Calculated properties

Ge(001) 2×1 surface without co-adsorbates, reaction SbH2* → SbH* + H* (decomposition of an adsorbed fragment; the group's H moves to a surface Ge atom that is bonded to its site, and its Sb atom bonds to a surface Ge atom that is bonded to its site) at neighbouring atoms of two dimers in one row (Ge-SbH2 and Ge-H), surface cell area 2.56 nm² by RPBE//r2SCAN+rVV10 (remark: r2SCAN+rVV10 missed its lab check on barriers; a state with two lone dangling bonds may have a lower, spin-polarized form) => activation barrier, largest rise from a minimum to a saddle 0.20 eV, reverse reaction barrier, largest minimum-to-saddle-point rise 0.38 eV
non-crystalline Ta$_{2}$O$_{5}$, reaction Ta-O + CH3OH → Ta-OCH3 + H-O of one molecule with one Ta-O bond, at the bond with the lowest TS energy found by rev-vdW-DF2 on r2SCAN+rVV10 geometries (remark: barely checked against measurements; a learned potential made the glass; probably about 0.2 eV too low, to judge by coupled cluster on molecules; the search is unsure in glasses with a metal; the attacked bond doesn't fully break) => ΔE‡ relative to the molecule's lowest minimum beside the bond 0.39 eV